Si on O's site in α-Al2O3 (R-3c) (charge +4, Si relaxed off the site, like an interstitial beside a vacancy, no free-carrier scattering, 1e20 defects/cm³, averaged over directions) was studied in PBEsol (partly with r²SCAN force constants) + T-matrix and Boltzmann transport (remark: the same calculation in r2SCAN missed its lab check on dopants that give free carriers; the defect's scattering is probably a little low), where its lattice thermal conductivity reduction at 300 K equals 36 % and its additional thermal resistivity at 300 K equals 15 m K/kW. An O atom (of a hydroxyl; neighbours Zn at 2.08 Å (which has 4 O), In at 2.20 Å (5 O), In at 2.21 Å (6 O); H at 0.975 Å; 0.98 Å from the defect) at interstitial H (charge -1; as a hydroxyl; nearest metals In at 2.5 Å, Zn at 2.5 Å, In at 2.8 Å, Ga at 2.9 Å and In at 3.0 Å) in InGaZnO4 (amorphous, low density, 4.75 g/cm³) was studied in r2SCAN (remark: such values missed their lab check; a learned potential made the glass; metals trap two of the electrons, and in HSE06 such forms are almost never as stable as charge +1), where its C_Q(¹⁷O) equals -6.28 MHz and its asymmetry parameter η of the electric field gradient tensor equals 0.36.